r²SCAN predicts that Be<sub>2</sub>TeSe [I-42d] has an elastic constant (C11) of 116 GPa, an elastic constant (C12) of 44.2 GPa, an elastic constant (C13) of 44.7 GPa, an elastic constant (C33) of 116 GPa, an elastic constant (C44) of 60.7 GPa and an elastic constant (C66) of 60.3 GPa.
r2SCAN+rVV10 gives C11H8Cl2N2O2 [P-1] a mean Bader basin volume (C) of 9.5 Å³, a mean Bader basin volume (H) of 6.0 Å³, a mean Bader basin volume (O) of 15.3 Å³, a mean Bader basin volume (N) of 12.5 Å³ and a mean Bader basin volume (Cl) of 29.7 Å³.
r²SCAN predicts that La<sub>3</sub>Al<sub>2</sub>O<sub>7</sub> [I4/mmm] has a permittivity at 633 nm (ε1) of 2.4 and a permittivity at 633 nm (ε2) of 2.3.
r2SCAN+U+rVV10 shifted to the HSE06 gap predicts that ZnMnCl<sub>4</sub> [P2/m] has a refractive index at long wavelengths of 1.85, an electronic permittivity of 3.41, a refractive index at 589 nm of 1.88, a birefringence at long wavelengths of 0.050, a birefringence at 589 nm of 0.054 and a Abbe number of 42.